{"formula": "monoclinic Cr2PbRb3Cl9", "sg": "C2", "xc": "r2SCAN+U+rVV10 shifted to the HSE06 gap", "real part of the refractive index at 589 nm with the electric field 25° off the a axis": 1.88, "principal refractive index at 589 nm (axis inclined 23° to c)": 1.98, "nb(589 nm)": 1.98}
{"formula": "orthorhombic CrCaCsF6", "sg": "Imma", "xc": "r2SCAN+U shifted to the HSE06 gap", "n (E ∥ a, λ = 589 nm)": 1.46, "nb(589 nm)": 1.48, "refractive index along the c axis at 589 nm": 1.47}
{"formula": "Gd2GeI2", "sg": "P-3m1", "xc": "r2SCAN+rVV10 shifted to the HSE06 gap", "ordinary index no at 589 nm (E ⊥ c)": 2.05, "refractive index along the c axis at 589 nm": 3.37}
{"formula": "monoclinic Cu2Ge3Te4", "sg": "C2/m", "xc": "r2SCAN+rVV10 shifted to the HSE06 gap", "real part of the refractive index at 589 nm with the electric field 16° off the a axis": 4.76, "nb(589 nm)": 4.26, "principal refractive index at 589 nm (axis inclined 22° to c)": 5.84}
{"formula": "RbSmSe2", "sg": "R-3m", "xc": "r2SCAN+rVV10 shifted to the HSE06 gap", "ordinary index no at 589 nm (E ⊥ c)": 2.47, "refractive index along the c axis at 589 nm": 2.31}
{"formula": "tetragonal AuLi2PS4", "sg": "I-4", "xc": "r2SCAN shifted to the HSE06 gap", "ordinary index no at 589 nm (E ⊥ c)": 2.42, "refractive index along the c axis at 589 nm": 2.55}
{"formula": "monoclinic Pt2FeK2O6", "sg": "C2/m", "xc": "r2SCAN+U shifted to the HSE06 gap", "refractive index at 589 nm normal to the ab plane": 2.06, "nb(589 nm)": 2.45, "n (E ∥ a, λ = 589 nm)": 2.54}
{"formula": "C3H9NO3S", "sg": "P212121", "xc": "r2SCAN+rVV10 shifted to the HSE06 gap", "n (E ∥ a, λ = 589 nm)": 1.59, "nb(589 nm)": 1.60, "refractive index along the c axis at 589 nm": 1.61}